Computed values

Crystal  Space group  System  Method  Remark  Result
Pt7Rh2  No. 162  -  PBEsol  -  N(E) within ~0.4 eV of EF 1.559 states/eV per atom
Ca4PbTe5  No. 139  -  HSE06  -  calculated E_gap 1.7 eV
Mo6Ti  No. 69  (100) slab, 6.3 Å film  LDA  doubtful  N(E) within ~0.2 eV of EF 1.220 states/eV per atom
AlAs4In6Sb3  No. 160  Va_{In}⁰ center (site 1 of 6), 42-atom cell, from the pure elements  HSE06  doubtful: it includes the strain energy of another functional's geometry  defect formation enthalpy ΔHf 2.7 eV
Al6Cu3Sr2  No. 189  (10-10) slab, 13.4 Å film  PBEsol  -  work function Φ 3.1 eV
FeO6RuSr  No. 149  -  r²SCAN  doubtful: the gap is so narrow that the bands may be inverted  me* 3.45 m_e
MgZrN2  Pnma  Cu substituting for Mg, 1 in 8  r²SCAN  -  net magnetic moment of the simulation cell (spin only) 1 μB; highest spin moment of any atom 0.485 μB
Pd14ScV  No. 123  Va_{Pd}⁰ center (site 3 of 5), 32-atom cell  r²SCAN  -  N(E) within ~0.4 eV of EF 1.100 states/eV per atom; spin polarization near the Fermi level 18.82 %; highest spin moment of any atom 1.791 μB
Ba2MgSr8  No. 123  -  rev-vdW-DF2  -  N(E) within ~0.4 eV of EF 1.378 states/eV per atom
rubidium manganese selenide (Rb2MnSe2)  Ibam  K incorporated on the Rb sublattice, 1 in 12  r2SCAN+rVV10  not the ground state; doubtful: it includes the strain energy of another functional's geometry  energy of substitution 0.0 eV
Cu2GeS3  Imm2  Cd substituting for Cu, 1 in 10  HSE06  -  N(E) within ~0.4 eV of EF 0.091 states/eV per atom
Hf2N3Sc2  No. 2  -  r²SCAN  -  lattice constant a 3.199 angstrom; cell parameter along the b axis 5.526 angstrom; lattice constant c 5.565 angstrom
BrF2GeNa  No. 11  -  HSE06  -  me* 0.75 m_e
Ca2GaIn3Zn4  No. 115  Ga_{In}⁰ center (5-fold site), 30-atom cell  r2SCAN+D3(BJ)-ATM  -  N(E) within ~0.4 eV of EF 0.340 states/eV per atom
As2In4PSb  No. 115  Ge_{P} center, 1 in 4  TM  -  calculated ε(lowest unoccupied) − ε(highest occupied) 0.000 eV
Hf2S2SeTe  Pm  -  r2SCAN+D3(BJ)  -  volume per atom 25 Å^3/atom
Ag7Au2InSn2  No. 156  Va_{In}⁰ center, 48-atom cell  PBEsol  -  N(E) within ~0.4 eV of EF 0.306 states/eV per atom
AuCsTe  No. 51  (001) slab, 14.5 Å film  HSE06  -  calculated smallest valence-to-conduction band gap at the same k-point 1.870 eV
CrMo4Ta3  No. 123  (110) slab, 11.1 Å film  HSE06  -  N(E) within ~0.2 eV of EF 0.607 states/eV per atom
YF3  P-3c1  (0001) surface, 10.4 Å film  HISS+SOC  -  calculated E_gap 10.3 eV
YZn2Ge2  Cmcm  (001) surface, 7.9 Å film  PBEsol  -  surface formation energy 1.2 J m⁻²
GeIrSi2Sr  No. 42  -  LDA  -  N(E) within ~0.4 eV of EF 0.373 states/eV per atom
V4SbSe8  F-43m  -  PBEsol  -  N(E) within ~0.4 eV of EF 0.624 states/eV per atom; spin polarization near the Fermi level -9.60 %; arithmetic mean of the Voigt and Reuss shear moduli 20.29 GPa; Hill Young's modulus EH 54.82 GPa; second-order elastic constant C11 88.50 GPa; second-order elastic constant C12 47.83 GPa
RhRu4  No. 164  -  HISS  -  N(E) within ~0.4 eV of EF 0.674 states/eV per atom
C3NiZr4  No. 194  P_{C} center (site 1 of 2), 1 in 18  r²SCAN  -  energy of substitution 0.2 eV
Ga2Si2O7  C2/m  Zn substituting for Ga, 1 in 8  PBEsol  -  net magnetic moment of the simulation cell (spin only) 1 μB; highest spin moment of any atom 0.106 μB
Mg4SeTe3  No. 160  (11-20) slab, 8.9 Å film  r²SCAN  -  calculated E_gap 3.1 eV
Pb3Sn2SSe4  I4/mmm  (100) surface, 4.2 Å film  HSEsol  -  VBM depth below vacuum 5.1 eV
NbMo  Pm-3m  Hf substituting for Nb, 12.5% Hf  WC  -  N(E) within ~0.4 eV of EF 0.819 states/eV per atom
3R-niobium diselenide  -  Ta_{Nb} center, 14.3% Ta  r²SCAN  doubtful: the cells may differ in a second way, such as a distortion that only some of them made, so their differences needn't come from the stated change  N(E) within ~0.4 eV of EF 0.656 states/eV per atom
Ge5Si6Sn5  No. 156  -  HSE06  -  calculated maximum gap around the Fermi energy 0.282 eV; calculated ε(lowest unoccupied) − ε(highest occupied) 0.282 eV
Li4O5Se  No. 15  (001) slab, 11.6 Å film  PBEsol  -  surface formation energy 0.6 J m⁻²